First-principles data

r²SCAN+rVV10 with HSE06 band edges gives As-site F (F_{As}) in Al₂SbAs (P4̄m2) (atomically ordered alloy, each species in equilibrium with its pure elemental phase) (remark: not checked against measurements) a formation energy with the Fermi level at midgap of -1.50 eV and a favored charge state for the Fermi level at the gap center of 0.00 e.

r²SCAN with semicore states predicts that a Zn atom (bonded to 5 O at 2.00 to 2.31 Å) in amorphous In-Ga-Zn-O (In:Ga:Zn = 1:4:1) (quenched sample no. 3, free of defects) (remark: such values missed their lab check; a learned potential made the glass) has a nuclear quadrupole coupling constant C_Q of ⁶⁷Zn of 28.6 MHz.

r²SCAN+rVV10 predicts that Pt in an interstitial position (Ptᵢ) in tellurium-I (remark: this charge state isn't settled) has a nearest-neighbour Pt–Te distance, charge state +2 of 2.53 Å.

r2SCAN gives scandium trialuminide (Al₃Sc) (Pm3̄m) (L12, [111] uniaxial compression, all other stresses zero) a volumetric strain (expansion positive) under 12% compressive strain of -6.3 %.

DD-PBE0 + transition-state theory with r²SCAN prefactors predicts that interstitial O₂ in low-density a-InGaZnO₄ (5.24 g/cm³) (mean over sites beside voids) (remark: a learned potential made the glass; not checked against measurements; only 4 of 8 sites gave a value; it may sooner change its charge at most sites; a lower hop is often missed; one hop doesn't show how mobile it is) has a decimal logarithm of the lowest-barrier O₂ hopping rate per second at 100 °C, charge 0 of -16.7, a decimal logarithm of the lowest-barrier O₂ hopping rate per second at 250 °C, charge 0 of -8.8 and a decimal logarithm of the lowest-barrier O₂ hopping rate per second at 400 °C, charge 0 of -4.5.

collision-limit rate theory on PW6B95-D3(BJ)//ωB97X-D3(BJ) predicts that the gas-phase ligand-exchange reaction TaH₂I₃ + BH₃ → TaH₃I₂ + BH₂I (remark: not checked against measurements; no saddle was found, and the real rate may be far lower; the pair may be trapped as a complex) has an upper limit to log₁₀ k at 100 °C (high-pressure limit, k in cm³ molecule⁻¹ s⁻¹) of -19.8, an upper limit to log₁₀ k at 200 °C (high-pressure limit, k in cm³ molecule⁻¹ s⁻¹) of -17.1, an upper limit to log₁₀ k at 300 °C (high-pressure limit, k in cm³ molecule⁻¹ s⁻¹) of -15.4 and an upper limit to log₁₀ k at 400 °C (high-pressure limit, k in cm³ molecule⁻¹ s⁻¹) of -14.1.

r²SCAN with a full core hole gives an O atom (of a hydroxyl; neighbours Ga at 2.00 Å (which has 6 O), In at 2.14 Å (6 O); H at 0.979 Å; 0.98 Å from the defect) at interstitial H (charge +1; as a hydroxyl; nearest metals Ga at 2.5 Å, In at 2.5 Å, Ga at 2.7 Å, In at 2.7 Å and Ga at 3.0 Å) in amorphous indium-gallium oxide (3:1 In:Ga) (spectral broadening 1 eV, measured ZnO peak used as the energy calibration standard) (remark: not checked against measurements; a learned potential made the glass; includes a lasting rearrangement of the glass) a X-ray absorption cross-section σ at O K-edge peak 1 of 2 of 1.37 Mb and an oxygen K-edge photoabsorption cross section at peak 2 of 2 of 1.31 Mb.

DD-PBE0 on HSE06 geometries gives Al-site Hf adjacent to an Al vacancy (Hf_{Al}–V_{Al}) in sapphire (aluminum oxide) (charge -3, spin 1/2, about C1 symmetry, nucleus: Al with 6 O at 1.86 to 1.95 Å, part of the defect, 3.58 Å from the atom with the most spin) a net unpaired spin inside the atomic Voronoi polyhedron of 0.001 electrons.

r2SCAN predicts that an O atom (neighbours Zn at 1.95 Å (which has 4 O), Zn at 1.98 Å (4 O), Zn at 2.01 Å (4 O), Zn at 2.02 Å (3 O); 3.26 Å from the defect) at an O vacancy (charge 0; the missing O was bonded to 4 Zn; nearest metals Zn at 1.5 Å, Zn at 1.6 Å, Zn at 1.9 Å, Zn at 2.2 Å and Zn at 3.1 Å) in amorphous gallium-zinc oxide (1:2 Ga:Zn) (remark: not checked against measurements; a learned potential made the glass; with the core hole its sign may differ) has an initial-state oxygen 1s core-electron binding energy minus its mean value in the film without defects of 0.01 eV and an initial-state ΔBE(O 1s) vs. the same atom without the defect of -0.21 eV.

PBEsol ΔSCF on r²SCAN+rVV10 geometries gives a Hf atom (bonded to 4 N, and to 2 F of the surface) of intact adsorbed Hf(NMe2)4 on AlN(0001) with a 3:4 ratio of adsorbed F to top-layer Al (adsorbate coverage of 1.00 per nm²) (remark: its lab check passed, but had no case like this; the slab has an unscreened polarization field; partly dissociated, with a bond stretched by over 18%; the slab's own field lowers the top's lines by roughly 0.55 eV against the substrate's; its calibration, in a metal, may not carry over; a bond of the surface opens; less sure for a transition metal in a compound) a Hf 4f7/2 BE (vs. E_vac of the adsorbate-free surface, one-point calibration to experiment) of 21.91 eV.

r²SCAN+rVV10 predicts that the etch step (*Ge)GeF3 → *GeF + GeF2(g) (GeF2 leaving; once the site has reacted with 2 F2) on 2×1-reconstructed Si₀.₅Ge₀.₅(100) surface, one F per dimer atom (surface unit cell of 1.22 nm²) (remark: this method missed its lab check on barriers; one random arrangement of the alloy; other bonds change too) has an activation energy Ea of 1.23 eV, an Ea,reverse relative to an intermediate of 0.83 eV and a max_(i<j) (Ej − Ei) along the reaction path, including desorption of 1.56 eV.

rev-vdW-DF2//r²SCAN+rVV10 predicts that the etch step (*N)2(*NH)Si(NH2) + HF(g) → (*N)(*NH)SiF(NH2) + *NH (HF breaking the Si-N back bond (to *N), with a neighbouring group of the surface as the proton's relay) on a-Si₃N₄ with 4.3 NH₂/nm² and 4.3 NH/nm² (initial coordination shell of the reacting Si: 4 N at 1.71, 1.71, 1.81 and 1.85 Å, scissile bond 1.85 Å, supercell area 1.16 nm²) (remark: not checked against measurements; one patch of a glass that a learned potential made; one site of one small amorphous model; the surface is metastable, as it has a lower form) has a reaction energy E_rxn of product formation at the best site located, referenced to infinitely separated reactants of -1.97 eV.